formula	system	method	remark	rigid-host harmonic ω_max of the guest [1/cm]	2nd highest harmonic eigenfrequency of the guest with the glass immobilised [1/cm]
SiO2 glass	one Kr atom, saddle point at a single cell's diffusion bottleneck, in an Si8O8 ring, centered 2.05 Å from the closest atom of the guest-free glass, closest contact d(Kr–O) = 2.69 Å	r2SCAN+rVV10	a learned potential made the glass	170	120